Simulation summary

We ran RPBE on spinel zinc cobaltite (remark: the highest of several) and found that its longitudinal-optical (LO) phonon frequency at the Brillouin zone center is 609 cm-1. When geikielite (MgTiO3) in R-3 is calculated with r²SCAN+rVV10 (remark: the highest of several in any direction), the longitudinal-optical (LO) phonon frequency at the Brillouin zone center is 820 cm-1. We ran PBEsol on ZrSnS₃ in Pnma (remark: the highest of several in any direction) and found that its longitudinal-optical (LO) phonon frequency at the Brillouin zone center is 332 cm-1. When ordered chalcopyrite zinc tin phosphide is calculated with revPBE (remark: the highest of several in any direction), the longitudinal-optical (LO) phonon frequency at the Brillouin zone center is 335 cm-1. We ran r2SCAN on rhombohedral Sb2Te3 in R-3m (remark: the highest of several in any direction) and found that its longitudinal-optical (LO) phonon frequency at the Brillouin zone center is 163 cm-1. We ran HSEsol on trippkeite (copper(II) metaarsenite) (remark: the highest of several in any direction) and found that its longitudinal-optical (LO) phonon frequency at the Brillouin zone center is 818 cm-1. When ZnMn2O4 in I41/amd is calculated with BLYP (remark: the highest of several in any direction), the longitudinal-optical (LO) phonon frequency at the Brillouin zone center is 651 cm-1. Measurements on CoO (Fm-3m) find a zone-centre LO phonon of 546 cm⁻¹. We ran MS2 on rock salt cobalt(II) oxide in Fm-3m (remark: the mean of the levels into which its lower symmetry splits it; the same as its TO mode, since it is a metal in this method) and found that its longitudinal-optical (LO) phonon frequency at the Brillouin zone center is 339 cm-1. When spinel zinc gallate is calculated with r²SCAN+rVV10 (remark: the highest of several), the longitudinal-optical (LO) phonon frequency at the Brillouin zone center is 676 cm-1. When delafossite copper gallium oxide in R-3m is calculated with r²SCAN+D4 (remark: the highest of several in any direction), the longitudinal-optical (LO) phonon frequency at the Brillouin zone center is 764 cm-1. We ran RPBE on cuprous chromite (CuCrO₂) in R-3m (remark: the highest of several in any direction) and found that its longitudinal-optical (LO) phonon frequency at the Brillouin zone center is 672 cm-1. As measured, ZnO (P63mc) has a zone-centre LO phonon of 580 cm⁻¹ (wurtzite, single crystal, E1, Raman). When zinc oxide (ZnO) is calculated with PBE+D3 (remark: the highest of several in any direction), the longitudinal-optical (LO) phonon frequency at the Brillouin zone center is 534 cm-1. When α-chromium(III) oxide is calculated with r²SCAN+rVV10 (remark: the highest of several in any direction; with HSE06's ε∞), the longitudinal-optical (LO) phonon frequency at the Brillouin zone center is 755 cm-1. We ran r²SCAN0 on potassium thioantimonate (K₃SbS₄) in Cmc2₁ (remark: the highest of several in any direction) and found that its longitudinal-optical (LO) phonon frequency at the Brillouin zone center is 408 cm-1. Experimentally, EuSe (Fm-3m) has a zone-centre LO phonon of 189 cm⁻¹ (cubic, 2 K, IR measurement). When rock salt europium selenide is calculated with revPBE+D3 (remark: the same as its TO mode, since it is a metal in this method), the longitudinal-optical (LO) phonon frequency at the Brillouin zone center is 151 cm-1. We ran RPBE on titanium trisulfide (TiS₃) in P2₁/m (remark: the highest of several in any direction) and found that its longitudinal-optical (LO) phonon frequency at the Brillouin zone center is 552 cm-1. We ran revPBE on tetragonal bismuth chloride oxide in P4/nmm (remark: it relaxed far from the starting structure; the highest of several in any direction) and found that its longitudinal-optical (LO) phonon frequency at the Brillouin zone center is 503 cm-1. When platinum diselenide (PtSe₂) in P-3m1 is calculated with BLYP (remark: it relaxed far from the starting structure; the highest of several in any direction), the longitudinal-optical (LO) phonon frequency at the Brillouin zone center is 210 cm-1. When calcite-type FeBO3 in R-3c is calculated with PBEsol (remark: the highest of several in any direction), the longitudinal-optical (LO) phonon frequency at the Brillouin zone center is 1258 cm-1. We ran r²SCAN0 on tetragonal strontium tungstate (remark: the highest of several in any direction) and found that its longitudinal-optical (LO) phonon frequency at the Brillouin zone center is 940 cm-1. When sellaite (magnesium fluoride) is calculated with PBE+D3 (remark: the highest of several in any direction), the longitudinal-optical (LO) phonon frequency at the Brillouin zone center is 601 cm-1. We ran r2SCAN on Na2Ti3O7 in P21/m (remark: the highest of several in any direction) and found that its longitudinal-optical (LO) phonon frequency at the Brillouin zone center is 955 cm-1. We ran r2SCAN on K3GdF6 in P21/c (remark: the highest of several in any direction; with HSE06's ε∞) and found that its longitudinal-optical (LO) phonon frequency at the Brillouin zone center is 441 cm-1. We ran HSEsol on rutile MnF2 in P42/mnm (remark: the highest of several in any direction) and found that its longitudinal-optical (LO) phonon frequency at the Brillouin zone center is 501 cm-1. When perovskite rubidium cobalt fluoride is calculated with revPBE (remark: the highest of several), the longitudinal-optical (LO) phonon frequency at the Brillouin zone center is 381 cm-1. We ran HSE06+D3 on yttrium orthovanadate (YVO₄) in I4₁/amd (remark: the highest of several in any direction) and found that its longitudinal-optical (LO) phonon frequency at the Brillouin zone center is 1007 cm-1. We ran HSE06 on double perovskite Ba2MgWO6 in Fm-3m (remark: the highest of several) and found that its longitudinal-optical (LO) phonon frequency at the Brillouin zone center is 713 cm-1. We ran r²SCAN+D3 on orthorhombic bismuth(III) sulfide (remark: the highest of several in any direction) and found that its longitudinal-optical (LO) phonon frequency at the Brillouin zone center is 306 cm-1. Experimentally, CdO (Fm-3m) has a zone-centre LO phonon of 527 cm⁻¹ (cubic). We ran AM05 on B1 cadmium oxide (remark: the same as its TO mode, since it is a metal in this method) and found that its longitudinal-optical (LO) phonon frequency at the Brillouin zone center is 246 cm-1. We ran BLYP on sulvanite Cu3VS4 in P-43m (remark: the highest of several) and found that its longitudinal-optical (LO) phonon frequency at the Brillouin zone center is 425 cm-1. When WOCl4 in I4 is calculated with r²SCAN+rVV10 (remark: the highest of several in any direction), the longitudinal-optical (LO) phonon frequency at the Brillouin zone center is 930 cm-1. When ZrS3 in P21/m is calculated with B3LYP (remark: it relaxed far from the starting structure; the highest of several in any direction), the longitudinal-optical (LO) phonon frequency at the Brillouin zone center is 536 cm-1.